{"formula": "an extra Pb atom in amorphous Al2O3", "case": "charge 0, mean over cells' lowest sites", "xc": "DFT-r2SCAN", "remark": "a learned potential made the glass; charge or spin leaves the guest in some cells", "net atomic charge of Pb from Bader analysis [e]": 0.14, "total spin moment of the cell [Bohr magnetons]": 0.5}
{"formula": "single Pb atom on free-standing graphene with a 3-atom vacancy cluster (trivacancy)", "case": "at its adsorption site", "xc": "r2SCAN+rVV10", "net atomic charge of Pb from Bader analysis [e]": 0.97, "μ_Pb (Hirshfeld) [Bohr magnetons]": 0.00, "total spin moment of the cell [Bohr magnetons]": 0, "nearest-neighbor Pb–C distance [angstrom]": 2.30}